First-principles data

Formula  Case  Theory  Remark  ε(+2/0) − E_VBM, 4H-SiC [eV]
C_Si defect near the polar-face SiO₂/4H-SiC interface  0.8 Å into the 4H-SiC from interface 1, the Si face, (0001), of 4H-SiC against SiO2, at a site bonded to 3 C + 1 O  HISS  one site in one model; includes a wider rearrangement of the stack; the same calculation in HSE06 missed its lab check  0.85